DFT results

Q: What does PBEsol give for HgCd₄S₂Se₃ in R3m, No. 160?
A: The Voigt–Reuss–Hill shear modulus is 15.93 GPa, the E_Hill is 43.57 GPa, the elastic constant C11 is 81.70 GPa, the elastic constant C12 is 44.05 GPa and the elastic constant C13 is 39.17 GPa.